Crystal & Symmetry & Theory & G-modulus [GPa] & Young's modulus [GPa] & experiment \\
\hline
rutile TiO2 & - & r²SCAN+U & 121 & 310 & shear modulus = 110 GPa (rutile, 298 K), Young's modulus = 293 GPa (rutile) \\
cubic AlZr7 & Fm-3m & DFT (r2SCAN) & 35 & 94 & - \\
monoclinic In5Ni3Zn2Li5O15 & C2 & DFT (r2SCAN) & 75 & 191 & - \\
Ba3SrSc2Ta2O12 & P42/mcm & DFT (r2SCAN) & 102 & 254 & - \\
orthorhombic Cu2Na2SeS & Pmmn & r²SCAN+rVV10 & 27 & 70 & - \\
orthorhombic TiPbBa2O6 & Pmc2_1 & DFT (r2SCAN) & 62 & 157 & - \\
In5Ga3Te20 & I-4 & r²SCAN+rVV10 & 18 & 43 & - \\
rhombohedral Al4Ge & R-3m & DFT (r2SCAN) & 21 & 58 & - \\
skutterudite IrAs3 & - & DFT (r2SCAN) & 97.3 & 238 & - \\
Tm7S9 & R-3 & DFT (r2SCAN) & 46 & 113 & - \\
triclinic NbNOF6 & P-1 & r²SCAN+rVV10 & 12 & 32 & - \\
rhombohedral ScYN2 & R-3m & DFT (r2SCAN) & 140 & 336 & - \\
cubic SnFe7 & Im-3m & DFT (r2SCAN) & 68 & 178 & - \\
rhombohedral Re4TlRb3Se10 & R3 & r²SCAN+rVV10 & 13 & 33 & - \\
cubic RuMgDy4 & F-43m & DFT (r2SCAN) & 25 & 65 & - \\
tetragonal In4SbP3 & P-4m2 & r²SCAN+rVV10 & 30 & 77 & - \\